ordered Hg$_{0.5}$Mg$_{0.5}$S$_{0.75}$Se$_{0.25}$ (P3m1) by PET-OMat-S (machine-learned potential) -> K$_{0}$ 50 GPa
ordered W$_{0.5}$Mo$_{0.5}$Co$_{3}$ (P$\bar{6}$m2), under an applied pressure of 5 GPa by DFT (PBEsol) -> net magnetization 0.2 μ_B/atom
PbSiGe$_{2}$ (P3m1) by DFT (PBEsol) -> D(E) averaged from about 0.4 eV below to about 0.4 eV above E$_{F}$ 0.178 states/eV per atom
cinnabar (mercury(II) sulfide) (P3$_{2}$21), -2.25% isotropic strain within the (10$\bar{1}$0) plane by PBEsol+D3(BJ) -> lowest optical phonon frequency at Γ (imaginary shown as negative) 53.58 1/cm
ordered Mg$_{0.5}$Zn$_{0.5}$O (P$\bar{4}$m2), +0.5% isotropic strain within the (001) plane by DFT (PBE) -> atomic volume 12 A^3/atom
ZrMoC$_{2}$ (R$\bar{3}$m), uniaxially strained by -3.6% along [0001] by DFT-LDA -> atomic volume 11 A^3/atom
TiMo$_{4}$ (R$\bar{3}$m), under an applied pressure of 2 GPa by DFT (PBEsol) -> volume strain ε$_{V}$ -0.911 %
Cu$_{2}$ScAlO$_{4}$ (C2/m) by DFT (PBE) -> static k value 12
ordered Sn$_{0.25}$Ge$_{0.75}$O$_{2}$ (Cmmm), uniaxially strained by -4.5% along [001] by DFT (PBE) -> length of lattice vector a 6.547 Å, cell parameter along the b axis 6.612 Å, lattice constant c 5.729 Å, ρ 6.221 g/cm^3, ⟨d$_{NN}$⟩ 1.891 Å, shortest bond length from Sn to its first coordination sphere 2.009 Å
ordered Pd$_{2}$Ge$_{0.75}$Si$_{0.25}$ (Pmm2), fixed Ni$_{8}$Ge$_{3}$Si cell by LAK -> D(E) averaged from about 0.4 eV below to about 0.4 eV above E$_{F}$ 0.295 states/eV per atom
CsPbIClBr (Pmmm), applied [010]–[100] shear of +3% by DFT (PBE) -> average electron effective mass 0.19 m_0
VAsBr (P3m1), -2% uniaxial strain along [1-100] by PBE+D3(BJ) -> average Poisson strain 0.512 %
ordered W$_{0.4}$Mo$_{0.6}$N (P$\bar{6}$m2), -1.6% isotropic strain within the (0001) plane by PET-MAD-S 1.6 (machine-learned potential) -> elastic strain energy 8.991 meV atom⁻¹, mean in-plane stress σ$_{∥}$ (positive = tensile) -9.451 GPa
TiCoNiSi$_{6}$ (I4mm), uniaxially strained by +3% along [100] by DFT (PBE) -> lattice constant c 18.91 Å, ρ 4.263 g/cm^3, ⟨d$_{NN}$⟩ 2.359 Å, shortest bond length from Co to its first coordination sphere 2.273 Å, maximum distance from Co to its first-shell neighbors 2.361 Å, average Poisson strain -0.817 %
defect chalcopyrite HgAl$_{2}$Te$_{4}$ by DFT (PBEsol) -> theoretical direct gap E$_{g}$,dir 1.217 eV
ordered K$_{0.5}$Li$_{0.5}$TaO$_{3}$ (Pmm2), uniaxially strained by +1.6% along [010] by LAK -> theoretical bandgap energy 2.7 eV
La$_{3}$ReO$_{8}$ (Cmcm) by MACE-MPA-0+D3(BJ) (machine-learned potential) -> formation energy from the elements -3.1 eV atom⁻¹
Rb$_{3}$Ca$_{2}$Cl$_{7}$ (I4/mmm), -2% isotropic strain within the (110) plane by DFT (PBEsol) -> hole conductivity effective mass (directional harmonic mean) 2.063 m_0, elastic strain energy 3.191 meV atom⁻¹, mean in-plane stress σ$_{∥}$ (positive = tensile) -0.761 GPa
ordered BaSn$_{0.5}$Ge$_{0.5}$Se$_{2}$, free-standing 2D crystal by HSE06@PBE (remark: doubtful) -> E$_{vac}$ − E$_{CBM}$ 2.5 eV
4H-carborundum (P6$_{3}$mc) by DFT-LDA -> theoretical bandgap energy 2.2 eV; vs experiment: band gap = 3.26 eV (4H, 300 K)
FeNiSbI (P3m1) by LAK -> net magnetization 0.5 μ_B/atom
WRu$_{3}$O$_{8}$ (Cmmm) by DFT (PBE) -> D(E) averaged from about 0.4 eV below to about 0.4 eV above E$_{F}$ 0.505 states/eV per atom
BiSbS$_{3}$, free-standing 2D crystal, -1.6% in-plane biaxial strain by HSE06@PBE -> theoretical direct gap E$_{g}$,dir 1.751 eV
MnFe$_{3}$ (P4/mmm) by DFT (PBE) -> atomic volume 11 A^3/atom
SnGe5Si2 (P3m1), -1.5% uniaxial strain along [0001], other dimensions held by DFT (PBEsol) -> D(E) averaged from about 0.2 eV below to about 0.2 eV above E$_{F}$ 0.095 states/eV per atom
zirconium chloride (ZrCl$_{4}$) (P2/c), under an applied pressure of 6 GPa by PBE+D3(BJ) -> theoretical direct gap E$_{g}$,dir 3.022 eV
Na$_{2}$CaSnO$_{4}$ (C2/m), +1.6% isotropic strain within the (010) plane by PET-OMAD-S (machine-learned potential) -> atomic volume 13 A^3/atom
wurtzite aluminium nitride, uniaxially strained by -1.5% along [11$\bar{2}$0] by DFT (PBE) -> length of lattice vector a 3.127 Å, lattice constant c 5.031 Å, ρ 3.227 g/cm^3, ⟨d$_{NN}$⟩ 1.893 Å, shortest bond length from Al to its first coordination sphere 1.893 Å, maximum distance from Al to its first-shell neighbors 1.912 Å; vs experiment: unstrained AlN (P63mc): density = 3.25 g/cm³ (ceramic); unstrained AlN (hexagonal, P63mc): a = 3.11, c = 4.979 Å
MoWCO (P3m1), on the lattice of TaWCO by DFT (PBE) -> ⟨d$_{NN}$⟩ 2.042 Å, mean distance between the molybdenum site and the 4 closest atoms 2.111 Å
Al$_{3}$B$_{5}$N$_{8}$ (P3m1) by r2SCAN+D3(BJ) -> formation energy from the elements -0.6 eV atom⁻¹
CoCu2Al6 (P-3m1) by rVV10 -> D(E) averaged from about 0.2 eV below to about 0.2 eV above E$_{F}$ 0.388 states/eV per atom
FeCoPdNi (Pmmm) by PET-OMat-S (machine-learned potential) -> Hill-averaged shear modulus G$_{H}$ 82.90 GPa, Hill Young's modulus E$_{H}$ 215.5 GPa